## reaction Hf(N(CH3)2)4(NH2)* → Hf(N(CH3)2)3(NH2)* + N(CH3)2* on Hf/N-terminated HfN(100)
r2SCAN+rVV10//rev-vdW-DF2 results
remark: the same calculation in rev-vdW-DF2 missed its lab check
forward barrier Ea,fwd, referenced to the adsorbed reactant: 0.73 eV

## dissociation of SiH₃Cl* into SiH₃* and Cl* on the Si-terminated NiSi₂(111) surface precovered with 15.6 Si atoms/nm², surface cell area 1.15 nm²
r2SCAN+rVV10//rev-vdW-DF2 results
remark: the same calculation in rev-vdW-DF2 missed its lab check on clean surfaces' barriers
forward barrier Ea,fwd, referenced to the adsorbed reactant: 0.79 eV
transition-state energy relative to the gas-phase reactant: 0.52 eV
ΔEa,app (covered − clean), with gas-phase reference states: 0.21 eV

## reaction N2H4* → 2 NH2* on Ru(0001) precovered with 1.3 cod per nm², 1.59 nm² cell, cod: 1,5-cyclooctadiene
optB88-vdW//rev-vdW-DF2 results
remark: the same calculation in rev-vdW-DF2 missed its lab check on clean surfaces' barriers
forward barrier Ea,fwd, referenced to the adsorbed reactant: 0.22 eV
reverse barrier referenced to the products adsorbed separately: 2.10 eV

## reaction Al(C₂H₅)Cl₂* → AlCl₂* + C₂H₅* on Al/Cu-terminated θ-CuAl₂(101)
RPBE//rev-vdW-DF2 results
forward barrier Ea,fwd, referenced to the adsorbed reactant: 0.86 eV
transition-state energy relative to the gas-phase reactant: 0.32 eV

## (CH₃)₃CNH₂(ads) → CH₃C(CH₂)(CH₃)NH₂(ads) + H(ads) on MeCp-covered Ir(111) (1.9 MeCp/nm²), surface cell area 1.61 nm²
r2SCAN+rVV10//rev-vdW-DF2 results
remark: the same calculation in rev-vdW-DF2 missed its lab check on clean surfaces' barriers
forward barrier Ea,fwd, referenced to the adsorbed reactant: 0.81 eV

## reaction Ru(chd)(CO)3* → Ru(chd)(CO)2* + CO* on Al/Ru-terminated RuAl(110), chd: 1,3-cyclohexadiene
optB88-vdW//rev-vdW-DF2 results
remark: the same calculation in rev-vdW-DF2 missed its lab check; the barrier may be too low, as DFT didn't follow the whole path
forward barrier Ea,fwd, referenced to the adsorbed reactant: 0.22 eV
transition-state energy relative to the gas-phase reactant: -3.32 eV

## the reaction NH2NH* → NHNH* + H* on Rh(100)
RPBE//rev-vdW-DF2 results
forward barrier Ea,fwd, referenced to the adsorbed reactant: 0.73 eV

## HfSi(210) surface reaction SiBr₂Cl* → SiBr₂* + Cl* (Si-terminated slab, cell edges b < c < a)
r2SCAN+rVV10//rev-vdW-DF2 results
remark: the same calculation in rev-vdW-DF2 missed its lab check
forward barrier Ea,fwd, referenced to the adsorbed reactant: 0.21 eV

## the reaction Al(N(CH3)2)* → Al* + N(CH3)2* on Al/Rh-terminated RhAl(110) precovered with 15.8 Al per nm², 1.01 nm² cell
rev-vdW-DF2 results
remark: this method missed its lab check on clean surfaces' barriers; the surface itself rearranges
forward barrier Ea,fwd, referenced to the adsorbed reactant: 0.49 eV
reverse barrier referenced to the products adsorbed separately: 0.13 eV
ΔEa,app (covered − clean), with gas-phase reference states: 0.36 eV

## MoCl₅(a) → MoCl₄(a) + Cl(a) on Si-terminated t-MoSi₂(112) predosed to a coverage of 5.6 I atoms/nm², surface cell area 1.24 nm²
RPBE//rev-vdW-DF2 results
remark: the surface itself rearranges; the layer rearranges into a higher form than its reference, and a lower one may exist; the search may have missed a lower arrangement of the layer; the reactant is unbound in this method, so this means little; the top lies below the separated reactants or products
forward barrier Ea,fwd, referenced to the adsorbed reactant: -0.02 eV

## reaction Mo((CH3)3CN)2Cl2* → Mo((CH3)3CN)Cl2* + (CH3)3CN* on Mo(110) precovered with 2.3 (CH3)3CN per nm², surface cell area 1.75 nm²
r2SCAN+rVV10//rev-vdW-DF2 results
remark: the same calculation in rev-vdW-DF2 missed its lab check on clean surfaces' barriers; it may split as it lands; the barrier may be too high, as the path starts above the reactants' lowest state
forward barrier Ea,fwd, referenced to the adsorbed reactant: 1.55 eV

## Pt(c-CCHCHCHCH)* → Pt* + c-CCHCHCHCH* on Pt(111)
RPBE//rev-vdW-DF2 results
remark: an adsorbate's ring lies on the surface, and has nearly left its metal; the saddle has no imaginary mode on a rigid slab
forward barrier Ea,fwd, referenced to the adsorbed reactant: 0.85 eV

## the reaction H2* → 2 H* on Al/Sc-terminated Al3Sc(111) precovered with 16.4 Al per nm², 1.16 nm² cell
rev-vdW-DF2 results
remark: this method missed its lab check on clean surfaces' barriers
forward barrier Ea,fwd, referenced to the adsorbed reactant: 0.83 eV
transition-state energy relative to the gas-phase reactant: 0.77 eV

## loss of one F atom from adsorbed PFO to the Co(0001) surface, leaving PO* and F*
rev-vdW-DF2 results
remark: this method missed its lab check
forward barrier Ea,fwd, referenced to the adsorbed reactant: 0.77 eV

## reaction SiH2I2* → SiH2I* + I* on Si-terminated CoSi2(111) precovered with 2.7 Me-amd per nm², 1.49 nm² cell, Me-amd: N,N'-dimethylacetamidinate
r2SCAN+rVV10//rev-vdW-DF2 results
remark: the same calculation in rev-vdW-DF2 missed its lab check on clean surfaces' barriers; the layer has a lower arrangement that the search missed; the barrier may be too low, as DFT didn't follow the whole path
forward barrier Ea,fwd, referenced to the adsorbed reactant: 0.17 eV
transition-state energy relative to the gas-phase reactant: -0.54 eV

## CH₂CC(ads) → CH₂(ads) + C2(ads) on mixed-terminated (Si/Ti) Ti₅Si₃(0001)
optB88-vdW//rev-vdW-DF2 results
remark: the same calculation in rev-vdW-DF2 missed its lab check; the program warned about an electronic state
forward barrier Ea,fwd, referenced to the adsorbed reactant: 1.00 eV

## the reaction SiH3Cl* → SiH2Cl* + H* on Ni/Si-terminated NiSi(111) precovered with 6.9 Cl per nm², 1.16 nm² cell
rev-vdW-DF2 results
remark: this method missed its lab check on clean surfaces' barriers
forward barrier Ea,fwd, referenced to the adsorbed reactant: 0.58 eV

## SiH₄(ads) → SiH₃(ads) + H(ads) on Mo₃Si(110) (Si termination, I precoverage 6.7 nm⁻²), surface cell area 1.35 nm²
rev-vdW-DF2 results
remark: this method missed its lab check on clean surfaces' barriers; an adsorbed state may be short-lived; the layer rearranges into a higher form than its reference, and a lower one may exist
forward barrier Ea,fwd, referenced to the adsorbed reactant: 0.85 eV

## the reaction Ti(N(CH3)2)2Cl2* → Ti(CH3NCH2)(N(CH3)2)Cl2* + H* on Si-terminated C54-TiSi2(111) precovered with 8.8 Si per nm², 1.36 nm² cell
RPBE//rev-vdW-DF2 results
remark: the reactant is unbound in this method, so this means little
forward barrier Ea,fwd, referenced to the adsorbed reactant: 0.72 eV

## the reaction PtCl2(CO)2* → PtCl2(CO)* + CO* on Si-terminated PtSi(011) (axes b < a < c) precovered with 3.8 N(CH3)2 per nm², 1.58 nm² cell
RPBE//rev-vdW-DF2 results
remark: an adsorbed state may be short-lived; it may split as it lands; DFT didn't follow the whole path; the reactant is unbound in this method, so this means little
forward barrier Ea,fwd, referenced to the adsorbed reactant: 0.78 eV

## the reaction Ni(CH3N(CH2)CH2CH2N(CH3)CH3)Cl2* → NiCl2* + CH3N(CH2)CH2CH2N(CH3)CH3* on Al-terminated NiAl(100)
r2SCAN+rVV10//rev-vdW-DF2 results
remark: the same calculation in rev-vdW-DF2 missed its lab check
forward barrier Ea,fwd, referenced to the adsorbed reactant: 0.93 eV

## SiCl₄* → SiCl₃* + Cl* elementary reaction on Si-terminated IrSi ((011) facet, axes b < a < c) with an P precoverage of 10.2 per nm², surface cell area 1.57 nm²
RPBE//rev-vdW-DF2 results
remark: DFT didn't follow the whole path; the reactant is unbound in this method, so this means little
forward barrier Ea,fwd, referenced to the adsorbed reactant: 1.12 eV

## reaction Cu(P(CH3)3)(acac)* → Cu(CH3C(O)CHC(CH2)O)(P(CH3)3)* + H* on Cu(111), acac: acetylacetonate
rev-vdW-DF2 results
remark: this method missed its lab check
forward barrier Ea,fwd, referenced to the adsorbed reactant: 1.07 eV
transition-state energy relative to the gas-phase reactant: -0.73 eV

## scission of surface-bound CCHCHC into surface-bound CHCHC and a carbon adatom on the Al termination of Ni₂Al₃(10-11)
r2SCAN+rVV10//rev-vdW-DF2 results
remark: the same calculation in rev-vdW-DF2 missed its lab check
forward barrier Ea,fwd, referenced to the adsorbed reactant: 1.59 eV